Computed values

According to r²SCAN, Mo27C [I4/mmm] (no spin) has a volume of 15.4 Å³ per atom.
According to RPBE, Ta2NiP [P21/m] has an adsorption energy of H less that of N by RPBE of 1.069 eV.
At the the study of a defect in HSE06 (with r2SCAN's lattice and size correction) level, La on Mg's site in Bi2MgO4 [C2/m] shows a defect's acceptor level by HSE06, above the valence-band top of 3.16 eV, a defect's deepest level by HSE06, from the nearer band edge of 0.15 eV and a La's donor level below the conduction-band bottom, by HSE06 of 0.15 eV.
At the r²SCAN level, LaRhPdGe2 [I-4m2] shows a formation energy of -0.88 eV per atom.
At the r²SCAN level, Zn2MnO4 [Pbam] shows a density of 6.09 g/cm³, an energy above competing phases of 70 meV/atom and a cohesive energy of 4.27 eV/atom.
At the r²SCAN level, a neutral v_N center in ScHf5N3 [C2/m] (N-rich limit) shows a formation energy of 4.15 eV.
According to r²SCAN, the (102) surface of BiCu3Se4 [I-42m] has a surface energy of 0.28 J/m².
According to r²SCAN, the (21-1) Ti3VMo surface [P21/m] has a surface energy of 2.33 J/m².